crystal & symmetry & functional & result \\
\hline
TiTaMo & Cmcm & r2SCAN meta-GGA & average Bader volume of Ti 12.2 Å^3; average Bader volume of Ta 18.0 Å^3; average Bader volume of Mo 20.0 Å^3 \\
BiNSr₂Zn & P4/mmm & r2SCAN meta-GGA & L* 65; CIE a* 2; CIELAB b* -5; CIELAB chroma C* 6 \\